## Cs2SeCl6 [Fm-3m]
r2SCAN+rVV10 results
electron band mass: 0.59 m_e

## chalcopyrite LiGaTe2 [I-42d], at 2 GPa
r²SCAN results
electron band mass: 0.44 m_e

## Cd2SSe [P-4m2], biaxially strained by -0.8% in the (001) plane
revTPSS results
electron band mass: 0.10 m_e

## hexagonal diamond Si [P63/mmc]
revPBE results
electron band mass: 0.28 m_e
experiment: Si (phase not stated): electron mass 0.19 m_e (smallest effective mass)

## zinc blende BP [F-43m], uniaxial [001] strain of +2.4%, laterally clamped
PBE+D3(BJ) results
electron band mass: 0.31 m_e
experiment: unstrained BP (zincblende, F-43m): electron mass 0.67 m_e (300 K)

## zinc blende GaP [F-43m], (001)-plane biaxial strain: +2.4%, cell clamped out of plane
SCAN results
remark: doubtful
electron band mass: 0.10 m_e
experiment: GaP (F-43m): electron mass 0.25 m_e (n-type, cyclotron mass, B along [100], pulsed-field cyclotron resonance)

## YAlN2 [P3m1], biaxially strained by -1.5% in the (0001) plane
PBEsol+SOC results
electron band mass: 0.26 m_e

## zinc blende InP [F-43m], -0.75% uniaxial strain parallel to [001]
PBEsol results
electron band mass: 0.05 m_e
experiment: unstrained InP (F-43m): electron mass 0.077 m_e (at Γ)

## AlB2N3 [I-4m2], biaxially strained by -0.8% in the (001) plane
MS2 results
electron band mass: 0.43 m_e

## HgZn2SeTe2 [I-4m2]
rSCAN results
electron band mass: 0.06 m_e

## cubic ZnTe, under an applied pressure of 1.5 GPa
PBEsol results
electron band mass: 0.09 m_e
experiment: ZnTe (cubic, F-43m) at ambient pressure: electron mass 0.122 m_e

## CsBr [Fm-3m], in the CsI lattice
PBEsol results
electron band mass: 0.41 m_e

## SnZnO2 [I-42d]
mBJ results
electron band mass: 0.51 m_e

## rhombohedral KNbO3 [R3m], under an applied pressure of 6 GPa
optB88-vdW results
electron band mass: 0.57 m_e

## AgI [F-43m]
GFN1-xTB (tight binding) results
electron band mass: 0.34 m_e
experiment: AgI (phase not stated): electron mass 0.53 m_e (weighted average over directions)

## SiC [P3m1], under an applied pressure of 7.5 GPa
GFN1-xTB (tight binding) results
electron band mass: 0.59 m_e
experiment: SiC (6H, P63mc) at ambient pressure: electron mass 0.69 m_e

## rutile SnO2, under an applied pressure of 6 GPa
LDA results
electron band mass: 0.21 m_e
experiment: SnO2 (P42/mnm) at ambient pressure: electron mass 0.3 m_e (density-of-states)

## Cs2AgSbCl6 double perovskite [Fm-3m], under an applied pressure of 2 GPa
PW91 results
electron band mass: 0.35 m_e

## CaBe2As2 [P-3m1]
WC results
electron band mass: 0.39 m_e

## Pt4TeS3 [I-42m]
LDA results
remark: doubtful: the gap is so narrow that the bands may be inverted
electron band mass: 0.88 m_e

## BaMg2BiAs [C2/m]
optB88-vdW results
electron band mass: 0.07 m_e

## chalcopyrite AgInTe2
r2SCAN+rVV10 results
electron band mass: 0.06 m_e

## InAlP2 [P3m1]
LDA results
electron band mass: 0.34 m_e

## InGaAlP3 [P3m1]
PBE results
electron band mass: 0.13 m_e